Computed values

When Ga-site Pt in zinc-blende GaAs (charge -2, spin 1/2, about Cs symmetry, nucleus: Ga with 4 As at 2.44 to 2.48 Å, 4.02 Å from the atom with the most spin, mean of 2 alike) is calculated with hybrid DFT (HSE06), the net spin on the atom (in its Voronoi cell) is 0.019 electrons, the net s spin on the atom (in its PAW sphere) is 0.003 electrons, the net p spin on the atom (in its PAW sphere) is 0.004 electrons and the net d spin on the atom (in its PAW sphere) is 0.005 electrons. We ran hybrid DFT (HSE06) on the Zn-Co pair (Zn(Si)–Co(i)) in diamond cubic Si (charge -1, spin 1, about C3v symmetry, nucleus: Si with 4 Si at 2.36 to 2.39 Å and 1 Co at 2.78 Å, 2.78 Å from the atom with the most spin, mean of 3 alike) and found that its net spin on the atom (in its Voronoi cell) is -0.006 electrons, its net s spin on the atom (in its PAW sphere) is 0.002 electrons, its net p spin on the atom (in its PAW sphere) is -0.005 electrons and its net d spin on the atom (in its PAW sphere) is 0.002 electrons. When the Al-Al pair (Al(Zr)–Al(Zr)) in HfZrO4 (Pc, no. 7) (polar orthorhombic phase, Hf and Zr in alternate (001) planes, charge -1, spin 1/2, about C1 symmetry, nucleus: Hf with 7 O at 2.06 to 2.33 Å, 3.48 Å from the atom with the most spin) is calculated with DD-PBE0 on HSE06 geometries (remark: this charge is never the stable one), the net spin on the atom (in its Voronoi cell) is 0.000 electrons. When the Hf-Nb pair (Hf(Zr)–Nb(Zr)) in monoclinic ZrO2 (charge -1, spin 1, about C1 symmetry, nucleus: Zr with 7 O at 2.07 to 2.26 Å, 3.43 Å from the atom with the most spin) is calculated with DD-PBE0 on HSE06 geometries, the net spin on the atom (in its Voronoi cell) is 0.010 electrons. When the Mg-Sc pair (Mg(Hf)–Sc(Hf)) in ferroelectric orthorhombic HfO2 (charge 0, spin 1/2, about C1 symmetry, nucleus: Sc with 6 O at 2.02 to 2.26 Å, part of the defect, 4.17 Å from the atom with the most spin) is calculated with DD-PBE0 on HSE06 geometries (remark: a lower, rearranged state exists; the electron may be partly the host's own), the net spin on the atom (in its Voronoi cell) is 0.000 electrons. We ran PBEsol on HSE06 geometries on Au on C's site in C (Fd-3m) (charge -1, spin 1, about C3v symmetry, nucleus: Au with 6 C at 1.89 to 2.54 Å, part of the defect and with the most spin) and found that its net spin on the atom (in its Voronoi cell) is 0.455 electrons. We ran PBEsol on HSE06 geometries on C on Si's site next to Ti on Si's site in beta-Si3N4 (P63/m) (charge -1, spin 1/2, about Cs symmetry, nucleus: Si with 4 N at 1.71 to 1.73 Å, 3.15 Å from the atom with the most spin) and found that its net spin on the atom (in its Voronoi cell) is 0.013 electrons. We ran hybrid DFT (HSE06) on La on Hf's site next to P on Si's site in HfSiO4 (I41/amd) (charge +1, spin 1/2, about C2v symmetry, nucleus: Si with 4 O at 1.61 to 1.62 Å, 1.62 Å from the atom with the most spin) and found that its net spin on the atom (in its Voronoi cell) is -0.011 electrons, its net s spin on the atom (in its PAW sphere) is -0.002 electrons, its net p spin on the atom (in its PAW sphere) is -0.005 electrons and its net d spin on the atom (in its PAW sphere) is -0.005 electrons.